Calculated properties

uncovered (110) face of molybdenum, band of the symmetric Mo-C stretch of C bonded to three Mo and O (one mode per cell) at the reacting site after the step CoCp(CO)2 → Co(C5H5)(CO)* + CO*, A_cell = 1.1 nm² by r2SCAN+rVV10 (remark: such values missed their lab check in r2SCAN+rVV10; the product may have lower forms) => harmonic frequency ω 527 1/cm, harmonic wavenumber after deuteration (H → D) 527 1/cm
Si₃H₈ adsorbed on Cl-precovered (8.9 nm⁻²) Si-terminated Mo₃Si(110), lateral cell area: 1.35 nm² by rev-vdW-DF2 => longest intra-adsorbate Si-H bond length 1.50 Å, intra-adsorbate Si–Si bond length 2.35 Å